Relaxed structures from a DFT study of these cases:
- an O vacancy with added S near the interface of amorphous HfO2 on amorphous InGa3Zn2O8
- an O vacancy near the interface of amorphous HfO2 on amorphous InGa3Zn2O8

They can include metastable forms and reference structures, such as a clean host or a free molecule. Learned potentials proposed many of the starting structures, and made any amorphous part.

A periodic cell (Ga30Hf40In10O159SZn20, charge +6), relaxed in r2SCAN:
260
Lattice="11 0 0 0 11 0 0 0 25.96" pbc="T T T"
Ga 0.881 4.91 0.214
O 0.597 1.393 0.5
Ga 1.847 9.346 0.571
O 4.553 5.716 0.725
O 0.659 7.96 0.731
O 4.427 10.936 0.656
Zn 4.854 1.855 0.949
O 10.26 5.833 0.941
O 3.497 8.454 0.924
In 9.679 2.419 1.067
O 7.693 9.919 1.356
O 1.845 5.597 1.687
O 7.271 5.867 1.685
Zn 7.291 0.817 1.772
Zn 7.17 7.943 1.801
In 9.796 9.856 1.881
O 1.006 10.334 1.927
Zn 5.769 4.581 2.043
O 3.227 1.968 2.09
Ga 4.58 9.765 2.121
Ga 1.44 1.323 2.186
O 6.227 2.624 2.156
Zn 2.742 3.856 2.317
Ga 0.458 6.839 2.288
O 9.213 7.82 2.334
O 9.344 0.867 2.499
Ga 8.957 5.505 2.547
In 3.458 6.823 2.458
O 0.871 3.156 2.573
O 8.905 3.65 2.554
O 5.326 8.072 2.816
O 5.825 0.053 3.042
O 1.661 7.881 3.228
O 4.184 4.819 3.308
O 3.368 10.182 3.447
Zn 4.126 1.046 3.648
Zn 7.544 2.848 3.642
O 10.621 5.771 3.577
Ga 1.518 9.703 3.705
O 1.189 0.737 4.037
Ga 0.426 4.173 4.058
O 10.322 9.678 4.111
O 8.172 6.063 4.255
In 10.105 0.849 4.514
In 9.123 7.924 4.484
Ga 6.79 10.613 4.52
O 3.641 6.975 4.71
Ga 5.55 7.82 4.669
O 7.162 8.846 4.729
O 8.04 0.977 4.96
O 10.378 2.98 5.032
O 6.665 3.569 5.149
Ga 3.701 5.103 5.103
O 3.702 1.986 5.218
O 1.863 4.74 5.169
Ga 7.307 5.201 5.582
O 1.732 9.471 5.61
O 5.86 6.322 5.708
Ga 2.822 8.073 5.939
O 5.918 0.2 6.046
In 2.001 1.065 5.967
Zn 5.103 2.849 6.135
O 4.619 8.671 6.322
O 9.886 7.791 6.425
Zn 0.005 9.342 6.524
O 10.853 0.332 6.588
Ga 7.496 1.094 6.77
Ga 10.583 3.225 6.82
O 4.101 4.511 6.881
Zn 1.683 5.283 7.081
Ga 4.783 10.314 7.144
O 1.277 2.603 7.227
O 8.125 5.221 7.286
O 10.809 4.944 7.399
O 2.19 7.205 7.435
Zn 5.513 7.189 7.377
O 3.118 0.035 7.483
Ga 9.618 6.365 7.517
O 9.186 2.24 7.587
O 6.353 2.33 7.57
O 8.326 10.724 7.794
O 7.181 7.684 8.239
Ga 9.962 0.529 8.258
In 7.821 3.562 8.559
O 0.385 9.773 8.643
O 5.754 10.337 8.72
Ga 4.271 4.573 8.789
Ga 7.444 9.4 8.819
Zn 1.929 2.3 8.914
Ga 2.201 10.213 8.866
O 4.605 6.501 9.005
Zn 5.528 1.396 9.164
O 3.901 2.771 9.223
O 2.42 5.287 9.233
O 10.108 6.909 9.242
Ga 2.748 7.232 9.245
O 3.452 9.001 9.466
O 6.195 4.525 9.793
O 7.287 1.889 9.922
Ga 10.687 8.62 9.949
O 2.068 0.608 10.033
In 6.516 6.662 9.991
O 9.948 0.981 10.116
O 8.893 9.297 10.107
O 8.928 4.089 10.424
O 1.047 2.921 10.576
Ga 9.608 5.822 10.644
O 1.337 7.719 10.575
Ga 4.808 9.779 10.618
O 6.381 8.726 10.684
Ga 1.709 4.606 10.753
O 4.973 0.606 10.901
Ga 8.299 0.852 11.011
Zn 0.557 0.415 11.191
In 3.413 1.91 11.197
Zn 7.063 3.397 11.204
O 8.181 6.755 11.282
O 3.37 4.029 11.636
O 0.123 5.202 11.582
Ga 8.014 8.716 11.691
In 10.246 3.036 11.831
O 0.038 9.609 11.825
O 5.523 6.324 12.244
O 4.271 9.196 12.328
O 8.081 10.634 12.349
Ga 1.075 8.106 12.421
O 7.864 2.178 12.481
O 2.758 0.954 12.877
O 10.913 1.337 12.864
S 5.974 5.092 12.872
O 2.158 6.245 13.031
O 10.544 7.345 13.208
Ga 2.873 4.505 13.304
Zn 5.688 8.459 13.31
O 7.559 8.306 13.425
Zn 10.051 10.504 13.371
O 1.345 3.586 13.628
O 9.652 4.12 13.598
Zn 3.268 10.195 13.563
Hf 0.158 5.501 13.739
O 7.074 5.227 13.82
O 1.972 8.658 14.017
Hf 7.343 0.898 14.126
Hf 1.543 1.559 14.322
O 4.225 5.131 14.417
Zn 8.861 7.574 14.549
Hf 3.011 7.122 14.828
O 5.752 2.079 14.87
O 8.777 10.774 14.931
O 4.875 7.877 14.985
O 0.34 10.914 14.981
O 5.961 10.53 15.072
O 8.453 2.24 15.307
O 9.748 5.978 15.264
O 3.218 2.541 15.428
Hf 8.617 4.227 15.38
O 1.426 5.778 15.417
O 2.828 10.889 15.403
Hf 4.999 3.732 15.665
O 0.576 2.264 16.047
Hf 9.905 1.038 16.184
Hf 4.576 0.639 16.267
O 6.791 4.663 16.345
O 7.802 7.715 16.306
Hf 6.122 8.899 16.379
Hf 1.212 9.579 16.36
O 2.557 7.95 16.592
O 10.745 7.992 16.688
Hf 0.073 5.969 16.925
O 9.8 4.271 17.006
Hf 2.134 2.898 17.263
O 4.188 3.902 17.403
O 4.689 9.921 17.418
O 10.327 10.422 17.379
O 5.963 1.374 17.617
O 5.364 7.433 17.709
Hf 9.067 8.637 17.797
O 3.458 1.511 17.909
Hf 6.727 6.029 17.936
O 7.412 9.845 17.87
O 9.473 1.746 18.025
O 1.48 4.658 17.951
O 2.044 10.114 18.016
Hf 3.459 8.247 18.467
O 1.055 1.938 18.717
O 8.275 6.951 18.776
Hf 5.231 2.858 18.943
Hf 10.344 3.478 18.942
O 10.683 5.91 18.921
O 5.953 4.856 19.244
O 1.576 7.735 19.188
Hf 6.562 0.172 19.38
Hf 10.147 0.291 19.356
Hf 2.722 0.471 19.518
O 3.636 6.386 19.497
O 10.055 8.987 19.501
O 8.764 4.369 19.817
O 6.971 2.217 19.857
Hf 1.646 5.771 19.897
O 4.727 1.029 20.059
O 3.527 9.552 20.053
O 8.385 10.933 20.255
O 0.86 10.857 20.368
O 9.96 2.033 20.527
O 4.125 3.476 20.475
O 0.63 4.02 20.48
Hf 9.397 6.249 20.495
Hf 0.789 8.833 20.724
O 6.217 9.802 20.934
Hf 4.6 5.375 21.145
O 2.43 1.673 21.216
O 0.252 6.835 21.316
Hf 7.754 3.337 21.393
O 8.21 7.61 21.398
Hf 0.608 2.295 21.652
O 2.573 5.671 21.706
O 6.546 4.927 21.812
O 5.277 7.2 21.937
Hf 4.439 9.107 21.909
Hf 8.125 9.595 21.881
O 10.26 9.508 22.023
Hf 4.252 2.094 22.131
O 2.324 8.477 22.099
O 8.983 5.223 22.23
O 6.28 2.239 22.511
O 4.26 0.015 22.553
O 4.208 4.068 22.909
Hf 7.167 6.615 22.9
O 8.754 2.729 23.059
Hf 1.678 6.803 23.139
O 0.538 3.475 23.239
O 0.45 0.949 23.319
O 7.17 8.658 23.474
O 8.663 10.73 23.546
Hf 10.665 10.187 23.852
Hf 9.666 4.363 23.975
O 0.362 8.243 23.983
O 4.297 8.931 24.04
O 3.221 1.771 24.086
Hf 7.153 2.151 24.433
O 5.841 5.945 24.447
O 3.147 6.374 24.409
O 0.339 5.803 24.497
O 8.623 6.385 24.502
O 6.096 0.297 24.647
Hf 3.949 10.874 24.595
Hf 1.306 2.192 24.767
Hf 4.17 4.474 24.837
O 1.938 10.368 25.015
O 8.09 3.852 25.191
Hf 7.491 9.941 25.19
O 5.465 2.999 25.384
Hf 10.208 7.363 25.402
Hf 4.68 7.461 25.387
O 9.604 9.379 25.549
O 10.72 3.512 25.593
O 2.371 3.839 25.604
Zn 7.275 5.491 25.781
O 8.211 1.186 25.921
O 6.392 8.295 25.94

A periodic cell (Ga30Hf40In10O159SZn20, charge +5, net moment 1 μB), relaxed in r2SCAN:
260
Lattice="11 0 0 0 11 0 0 0 25.96" pbc="T T T"
Ga 0.884 4.918 0.2
O 0.604 1.398 0.498
Ga 1.847 9.35 0.565
O 4.55 5.722 0.723
O 0.659 7.963 0.73
O 4.42 10.938 0.654
Zn 4.851 1.857 0.944
O 10.261 5.837 0.939
O 3.495 8.455 0.923
In 9.691 2.423 1.073
O 7.69 9.927 1.355
O 1.845 5.592 1.682
O 7.264 5.864 1.677
Zn 7.293 0.825 1.767
Zn 7.163 7.943 1.802
In 9.792 9.856 1.878
O 1.007 10.335 1.922
Zn 5.765 4.578 2.034
O 3.225 1.968 2.09
Ga 4.575 9.763 2.118
Ga 1.439 1.317 2.189
O 6.226 2.621 2.153
Zn 2.732 3.853 2.317
Ga 0.46 6.83 2.283
O 9.199 7.816 2.324
O 9.348 0.869 2.501
Ga 8.952 5.508 2.539
In 3.461 6.818 2.456
O 0.863 3.15 2.579
O 8.899 3.652 2.552
O 5.321 8.07 2.822
O 5.82 0.05 3.034
O 1.663 7.874 3.221
O 4.181 4.81 3.302
O 3.361 10.18 3.442
Zn 4.123 1.04 3.649
Zn 7.542 2.845 3.644
O 10.618 5.767 3.575
Ga 1.512 9.694 3.704
O 1.187 0.729 4.04
Ga 0.419 4.167 4.068
O 10.323 9.668 4.086
O 8.158 6.064 4.238
In 10.102 0.836 4.521
In 9.128 7.915 4.478
Ga 6.783 10.597 4.508
O 3.639 6.959 4.71
Ga 5.548 7.808 4.68
O 7.165 8.833 4.719
O 8.034 0.958 4.957
O 10.371 2.971 5.038
O 6.653 3.566 5.145
Ga 3.696 5.087 5.101
O 3.697 1.979 5.218
O 1.86 4.726 5.169
Ga 7.31 5.196 5.574
O 1.73 9.452 5.605
O 5.861 6.313 5.722
Ga 2.82 8.053 5.947
O 5.907 0.167 6.034
In 2.002 1.046 5.971
Zn 5.099 2.835 6.143
O 4.617 8.649 6.326
O 9.895 7.773 6.413
O 10.848 0.305 6.579
Zn 0.023 9.312 6.556
Ga 7.486 1.046 6.771
Ga 10.577 3.21 6.83
O 4.084 4.497 6.881
Zn 1.717 5.237 7.111
O 1.269 2.573 7.232
O 8.167 5.189 7.243
Ga 4.785 10.29 7.156
O 10.831 4.925 7.402
O 2.175 7.192 7.436
Zn 5.505 7.167 7.402
O 3.117 0.013 7.48
Ga 9.639 6.344 7.51
O 9.178 2.214 7.58
O 6.345 2.28 7.564
O 8.326 10.683 7.786
Ga 9.956 0.503 8.249
O 7.172 7.64 8.266
In 7.798 3.545 8.528
O 0.389 9.758 8.642
O 5.765 10.316 8.719
Ga 4.307 4.557 8.796
Ga 7.439 9.359 8.83
Zn 1.931 2.296 8.925
Ga 2.203 10.208 8.879
O 4.568 6.512 9.022
Zn 5.534 1.368 9.187
O 3.899 2.749 9.237
O 2.408 5.254 9.22
O 10.114 6.907 9.23
Ga 2.732 7.216 9.252
O 3.447 8.993 9.467
O 6.168 4.519 9.627
O 2.08 0.607 10.04
O 7.276 1.89 9.954
In 6.482 6.62 10.036
Ga 10.686 8.618 9.968
O 9.945 0.935 10.095
O 8.881 9.277 10.119
O 8.923 4.09 10.386
O 0.976 2.907 10.553
Ga 9.602 5.82 10.628
O 1.332 7.709 10.573
Ga 1.667 4.577 10.734
O 6.36 8.693 10.7
Ga 4.788 9.738 10.653
O 4.973 0.563 10.917
Ga 8.31 0.812 11.005
Zn 0.56 0.429 11.183
In 3.434 1.898 11.212
Zn 7.166 3.417 11.21
O 8.186 6.748 11.281
O 3.309 4.022 11.633
O 0.102 5.2 11.581
Ga 7.991 8.697 11.713
O 0.06 9.608 11.816
In 10.213 3.027 11.875
O 5.58 6.133 12.218
O 4.234 9.105 12.336
Ga 1.089 8.093 12.438
O 8.074 10.591 12.35
O 8.038 2.124 12.468
S 6.006 4.781 12.707
O 2.803 0.932 12.892
O 10.96 1.334 12.867
O 2.108 6.299 13.021
O 10.512 7.371 13.207
Zn 5.622 8.182 13.243
Ga 2.856 4.563 13.3
O 7.498 8.253 13.432
Zn 10.093 10.504 13.369
O 1.335 3.61 13.634
O 9.603 4.162 13.594
Zn 3.305 10.158 13.594
Hf 0.117 5.528 13.736
O 6.76 4.841 14.023
Hf 7.383 0.898 14.126
O 1.934 8.678 14.061
Hf 1.588 1.582 14.319
O 3.997 5.208 14.579
Zn 8.825 7.589 14.558
O 5.789 2.118 14.863
Hf 2.984 7.114 14.864
O 8.82 10.781 14.923
O 4.84 7.918 15.006
O 0.373 10.945 14.988
O 5.988 10.588 15.092
O 8.483 2.244 15.311
O 9.694 5.997 15.278
O 3.277 2.528 15.419
Hf 8.589 4.24 15.394
O 1.35 5.818 15.41
O 2.867 10.887 15.414
Hf 5.083 3.853 15.575
O 0.623 2.285 16.05
Hf 4.599 0.736 16.232
Hf 9.946 1.067 16.18
O 7.785 7.76 16.32
Hf 1.23 9.598 16.345
Hf 6.097 8.947 16.364
O 6.844 4.675 16.486
O 2.545 7.955 16.625
O 10.733 8.02 16.681
Hf 0.045 5.996 16.924
O 9.829 4.272 17.002
Hf 2.186 2.963 17.233
O 4.272 3.933 17.342
O 4.696 9.968 17.43
O 10.335 10.447 17.379
O 5.99 1.38 17.631
O 5.358 7.481 17.724
Hf 9.062 8.672 17.787
O 3.492 1.575 17.909
O 1.522 4.718 17.937
O 7.421 9.883 17.879
O 9.504 1.769 18.026
Hf 6.718 6.079 17.982
O 2.053 10.149 18.009
Hf 3.471 8.299 18.463
O 1.109 2.008 18.71
O 8.3 6.98 18.784
Hf 5.245 2.895 18.911
Hf 10.372 3.498 18.934
O 10.697 5.917 18.93
O 1.578 7.769 19.192
O 5.94 4.908 19.298
Hf 6.551 0.194 19.365
Hf 10.127 0.303 19.358
Hf 2.719 0.521 19.49
O 3.644 6.43 19.506
O 10.052 9.022 19.503
O 8.781 4.388 19.821
O 6.972 2.25 19.851
Hf 1.661 5.802 19.884
O 4.728 1.054 20.055
O 3.502 9.59 20.069
O 8.371 10.966 20.271
O 0.854 10.896 20.351
O 9.972 2.055 20.521
O 4.127 3.491 20.455
O 0.648 4.045 20.485
Hf 9.413 6.266 20.496
Hf 0.804 8.871 20.712
O 6.213 9.804 20.926
Hf 4.612 5.389 21.13
O 2.436 1.681 21.224
O 0.261 6.865 21.315
Hf 7.763 3.353 21.384
O 8.214 7.624 21.401
Hf 0.618 2.316 21.643
O 2.582 5.69 21.701
O 6.555 4.935 21.83
O 5.285 7.213 21.938
Hf 4.44 9.124 21.899
Hf 8.121 9.609 21.874
O 10.262 9.534 22.018
Hf 4.265 2.103 22.107
O 2.321 8.499 22.109
O 8.996 5.244 22.235
O 6.291 2.243 22.509
O 4.276 0.028 22.554
O 4.212 4.07 22.898
Hf 7.17 6.628 22.898
O 8.762 2.739 23.053
Hf 1.676 6.819 23.124
O 0.542 3.484 23.241
O 0.451 0.96 23.316
O 7.171 8.673 23.475
O 8.659 10.742 23.547
Hf 10.661 10.2 23.847
Hf 9.669 4.37 23.97
O 0.353 8.254 23.98
O 4.298 8.942 24.037
O 3.223 1.778 24.085
Hf 7.159 2.159 24.427
O 5.837 5.954 24.445
O 3.143 6.38 24.404
O 0.339 5.814 24.493
O 8.618 6.399 24.507
Hf 3.951 10.885 24.59
O 6.098 0.309 24.657
Hf 1.31 2.196 24.762
Hf 4.171 4.479 24.823
O 1.94 10.373 25.012
O 8.088 3.863 25.18
Hf 7.489 9.946 25.188
O 5.467 3.009 25.383
Hf 10.206 7.372 25.4
Hf 4.676 7.468 25.379
O 10.721 3.518 25.593
O 2.373 3.846 25.596
O 9.602 9.388 25.55
Zn 7.27 5.498 25.774
O 8.219 1.2 25.921
O 6.387 8.302 25.942

A periodic cell (Ga30Hf40In10O159SZn20, charge +6), relaxed in r2SCAN:
260
Lattice="11 0 0 0 11 0 0 0 25.96" pbc="T T T"
Ga 0.885 4.9 0.208
O 0.596 1.386 0.493
Ga 1.839 9.354 0.573
O 4.548 5.712 0.733
O 0.638 7.981 0.747
O 4.403 10.943 0.657
O 10.263 5.838 0.938
O 3.483 8.451 0.914
Zn 4.839 1.854 0.975
In 9.672 2.418 1.053
O 7.686 9.923 1.343
O 1.839 5.594 1.683
O 7.261 5.859 1.691
Zn 7.279 0.813 1.754
Zn 7.174 7.945 1.779
In 9.783 9.856 1.869
O 1.008 10.352 1.935
Zn 5.751 4.578 2.038
O 3.216 1.955 2.125
O 6.25 2.631 2.129
Ga 4.556 9.779 2.118
Ga 1.423 1.319 2.19
Zn 2.732 3.848 2.325
Ga 0.46 6.84 2.283
O 9.179 7.812 2.348
In 3.445 6.819 2.44
O 9.335 0.875 2.499
Ga 8.949 5.527 2.549
O 0.854 3.15 2.551
O 8.942 3.665 2.561
O 5.325 8.085 2.763
O 5.795 0.066 3.042
O 1.643 7.889 3.242
O 4.164 4.807 3.317
O 3.347 10.148 3.469
Zn 7.563 2.842 3.609
O 10.619 5.786 3.574
Zn 4.051 1.008 3.712
Ga 1.465 9.72 3.72
Ga 0.353 4.148 4.013
O 1.171 0.768 4.075
O 10.315 9.687 4.076
O 8.208 6.037 4.292
In 10.096 0.838 4.527
In 9.13 7.93 4.494
Ga 6.782 10.629 4.506
Ga 5.556 7.836 4.589
O 3.637 6.979 4.674
O 7.165 8.863 4.717
O 8.049 0.967 4.96
O 10.348 2.987 5.059
O 6.667 3.497 5.138
O 1.803 4.776 5.112
Ga 3.662 5.112 5.108
O 3.624 1.999 5.255
Ga 7.272 5.144 5.555
O 5.884 6.345 5.612
O 1.676 9.504 5.613
Ga 2.851 8.164 5.833
O 5.898 0.258 6.01
In 1.903 1.172 6.06
Zn 5.075 2.839 6.125
O 4.635 8.731 6.22
O 9.842 7.831 6.465
O 10.824 0.336 6.69
Ga 7.472 1.165 6.749
Zn 1.274 5.69 6.713
Zn 0.026 9.339 6.67
Ga 10.435 3.363 6.844
O 4.171 4.524 6.811
Ga 4.762 10.359 7.091
Zn 5.716 7.311 7.225
O 1.076 2.662 7.332
O 10.603 5.117 7.346
O 7.959 5.173 7.309
O 2.132 7.299 7.322
O 3.101 0.056 7.481
O 6.282 2.303 7.607
O 9.05 2.319 7.578
Ga 9.262 6.495 7.575
O 8.283 10.817 7.846
O 7.385 7.659 8.206
Ga 9.879 0.706 8.293
In 7.648 3.569 8.717
Ga 4.308 4.664 8.69
O 4.645 6.777 8.736
O 0.437 9.62 8.701
O 5.719 10.191 8.657
Ga 7.478 9.425 8.797
Ga 2.147 10.367 8.899
Zn 1.905 2.809 8.957
Zn 5.374 1.436 9.115
Ga 2.851 7.34 9.05
O 3.868 2.89 9.22
O 9.861 6.866 9.345
O 2.636 5.488 9.391
O 6.029 4.699 9.607
O 3.273 9.076 9.608
O 1.78 0.849 9.899
In 6.369 6.744 9.923
Ga 10.668 8.514 9.978
O 6.982 2.09 10.143
O 8.923 9.257 10.101
O 9.851 1.086 10.175
O 9.199 3.825 10.213
Ga 9.539 5.556 10.535
O 1.244 7.465 10.641
O 6.475 8.748 10.593
Ga 4.809 9.745 10.574
O 4.737 0.555 10.702
O 1.537 3.399 10.803
Ga 1.67 5.374 10.918
Zn 0.483 0.312 11.185
Ga 8.23 1.269 11.172
In 3.238 1.888 11.172
O 7.972 6.137 11.458
Zn 6.156 3.156 11.611
O 10.945 5.239 11.636
Ga 7.995 9.117 11.687
In 10.611 3.039 11.75
O 10.988 9.543 11.814
O 5.747 6.266 12.222
O 4.353 3.316 12.255
O 4.538 9.171 12.326
O 8.095 10.836 12.344
S 6.931 5.336 12.398
Ga 1.04 8.117 12.429
O 2.589 0.66 12.733
O 7.578 2.248 12.698
O 2.287 5.852 12.668
O 10.931 1.3 12.837
Ga 3.159 4.268 13.22
O 7.736 8.255 13.237
O 10.678 7.268 13.319
Zn 5.811 8.127 13.267
Zn 10.083 10.531 13.416
Zn 3.42 10.073 13.528
O 1.55 3.445 13.578
O 9.841 3.93 13.638
Hf 0.266 5.363 13.747
O 7.413 5.398 13.803
O 2.182 8.453 13.836
Hf 7.349 0.912 14.246
Hf 1.683 1.439 14.324
Zn 8.975 7.544 14.499
O 4.125 5.142 14.557
Hf 3.154 7.016 14.852
O 8.849 10.742 14.939
O 5.78 2.03 15.012
O 4.988 7.84 14.991
O 0.427 10.829 14.973
O 6.007 10.506 15.131
O 9.844 5.899 15.241
Hf 8.683 4.188 15.31
O 1.502 5.766 15.345
O 8.494 2.198 15.409
O 3.287 2.389 15.444
O 2.924 10.761 15.359
Hf 5.07 3.771 15.634
O 0.645 2.203 16.01
Hf 9.984 1 16.188
O 7.915 7.773 16.205
Hf 4.614 0.634 16.286
O 6.853 4.646 16.308
Hf 6.186 8.883 16.399
Hf 1.283 9.522 16.382
O 2.669 7.907 16.567
O 10.842 7.942 16.684
Hf 0.142 5.913 16.898
O 9.857 4.228 16.994
Hf 2.182 2.861 17.243
O 4.263 3.851 17.374
O 10.402 10.379 17.385
O 4.748 9.871 17.474
O 6.014 1.285 17.673
O 5.439 7.376 17.702
Hf 9.133 8.599 17.762
O 3.508 1.492 17.935
O 1.57 4.653 17.902
Hf 6.775 5.952 17.933
O 7.481 9.796 17.897
O 9.52 1.695 18.028
O 2.112 10.088 18.011
Hf 3.541 8.22 18.467
O 1.101 1.93 18.695
O 8.33 6.907 18.72
Hf 5.266 2.806 18.941
Hf 10.363 3.442 18.923
O 10.733 5.874 18.896
O 5.999 4.801 19.248
O 1.635 7.71 19.168
Hf 6.588 0.123 19.385
Hf 10.166 0.248 19.363
Hf 2.761 0.445 19.53
O 3.692 6.355 19.493
O 10.09 8.937 19.498
O 8.792 4.345 19.806
O 7.001 2.178 19.872
Hf 1.69 5.744 19.871
O 4.754 0.998 20.088
O 3.549 9.52 20.068
O 0.894 10.823 20.344
O 8.412 10.899 20.268
O 9.993 2.003 20.523
O 4.154 3.447 20.467
O 0.666 3.997 20.451
Hf 9.435 6.228 20.469
Hf 0.833 8.802 20.703
O 6.239 9.758 20.945
Hf 4.625 5.344 21.142
O 2.447 1.649 21.217
O 0.286 6.809 21.295
Hf 7.776 3.314 21.388
O 8.228 7.573 21.377
Hf 0.632 2.292 21.646
O 2.598 5.648 21.691
O 6.568 4.9 21.818
O 5.296 7.17 21.945
Hf 4.465 9.082 21.917
Hf 8.157 9.558 21.871
O 10.297 9.486 22.011
Hf 4.274 2.068 22.124
O 2.345 8.449 22.105
O 9.018 5.205 22.213
O 6.295 2.222 22.517
O 4.273 10.994 22.556
O 4.221 4.045 22.905
Hf 7.184 6.593 22.89
O 8.763 2.717 23.064
Hf 1.691 6.778 23.124
O 0.551 3.471 23.233
O 0.46 0.942 23.31
O 7.19 8.633 23.464
O 8.683 10.701 23.532
Hf 10.688 10.172 23.84
Hf 9.674 4.351 23.967
O 0.381 8.225 23.98
O 4.306 8.918 24.045
O 3.226 1.757 24.083
Hf 7.151 2.147 24.438
O 3.159 6.356 24.401
O 0.352 5.792 24.497
O 5.851 5.927 24.452
O 8.634 6.365 24.495
Hf 3.95 10.863 24.592
O 6.1 0.284 24.653
Hf 1.312 2.18 24.763
Hf 4.176 4.459 24.829
O 1.931 10.362 25.008
O 8.1 3.84 25.197
Hf 7.502 9.928 25.17
O 5.463 2.986 25.392
Hf 4.687 7.447 25.385
Hf 10.218 7.352 25.39
O 9.611 9.368 25.544
O 10.726 3.506 25.588
O 2.379 3.825 25.609
Zn 7.285 5.48 25.785
O 8.222 1.175 25.908
O 6.403 8.283 25.922
